cubic RhZnBa2O6 in Fm-3m, at 300 K by r²SCAN -> size of cubic forces relative to harmonic forces in per cent for classical thermal motion 20, four-phonon share of heat-carrying phonon scattering in per cent 14, wave-like tunneling share of κL in percent 9
Cd3Zn2TeSe4 in Imm2, at 300 K by r2SCAN+rVV10 -> size of cubic forces relative to harmonic forces in per cent for classical thermal motion 22, four-phonon share of heat-carrying phonon scattering in per cent 18, wave-like tunneling share of κL in percent 5
orthorhombic AgTbBaTe3 in Cmcm, at 300 K by r2SCAN+rVV10 -> size of cubic forces relative to harmonic forces in per cent for classical thermal motion 22, four-phonon share of heat-carrying phonon scattering in per cent 12, wave-like tunneling share of κL in percent 8
orthorhombic terbium manganite, at 300 K by r2SCAN+U -> size of cubic forces relative to harmonic forces in per cent for classical thermal motion 15, four-phonon share of heat-carrying phonon scattering in per cent 6, wave-like tunneling share of κL in percent 7
monoclinic caesium diuranate (Cs2U2O7) in C2/m, at 300 K by r²SCAN -> size of cubic forces relative to harmonic forces in per cent for classical thermal motion 16, four-phonon share of heat-carrying phonon scattering in per cent 24, wave-like tunneling share of κL in percent 20
rhombohedral Au3Na2RbAs2 in R-3m, at 300 K by r2SCAN+rVV10 -> size of cubic forces relative to harmonic forces in per cent for classical thermal motion 25, four-phonon share of heat-carrying phonon scattering in per cent 20, wave-like tunneling share of κL in percent 18
La2BiInO7 in Imma, at 300 K by r²SCAN -> size of cubic forces relative to harmonic forces in per cent for classical thermal motion 16, four-phonon share of heat-carrying phonon scattering in per cent 8, wave-like tunneling share of κL in percent 9
monoclinic PtBa6S5 in C2/m, at 600 K by r2SCAN+rVV10 -> size of cubic forces relative to harmonic forces in per cent for classical thermal motion 28, four-phonon share of heat-carrying phonon scattering in per cent 12
triclinic RuCaO4 in P-1, at 600 K by r²SCAN -> size of cubic forces relative to harmonic forces in per cent for classical thermal motion 23, four-phonon share of heat-carrying phonon scattering in per cent 12, wave-like tunneling share of κL in percent 30
ilmenite-type MgNaCl3, at 300 K by r²SCAN -> size of cubic forces relative to harmonic forces in per cent for classical thermal motion 23, four-phonon share of heat-carrying phonon scattering in per cent 11, wave-like tunneling share of κL in percent 19
monoclinic AlGa3N4 in Pm, at 300 K by r²SCAN -> size of cubic forces relative to harmonic forces in per cent for classical thermal motion 14, four-phonon share of heat-carrying phonon scattering in per cent 3, wave-like tunneling share of κL in percent 0.00
Ca8N4S in F-43m, at 600 K by r²SCAN -> size of cubic forces relative to harmonic forces in per cent for classical thermal motion 28, four-phonon share of heat-carrying phonon scattering in per cent 7, wave-like tunneling share of κL in percent 23
cubic Au3Tm3Sb4 in I-43d, at 600 K by r²SCAN -> size of cubic forces relative to harmonic forces in per cent for classical thermal motion 28, four-phonon share of heat-carrying phonon scattering in per cent 10, wave-like tunneling share of κL in percent 21
Zn2SnO4 in P4122, at 300 K by r²SCAN -> size of cubic forces relative to harmonic forces in per cent for classical thermal motion 16, four-phonon share of heat-carrying phonon scattering in per cent 7, wave-like tunneling share of κL in percent 5
monoclinic V2HfBa3O9 in C2, at 600 K by r2SCAN+U -> size of cubic forces relative to harmonic forces in per cent for classical thermal motion 20, four-phonon share of heat-carrying phonon scattering in per cent 6, wave-like tunneling share of κL in percent 25
Ba4MgSi2N6 in Fddd, at 600 K by r²SCAN -> size of cubic forces relative to harmonic forces in per cent for classical thermal motion 21, four-phonon share of heat-carrying phonon scattering in per cent 19, wave-like tunneling share of κL in percent 25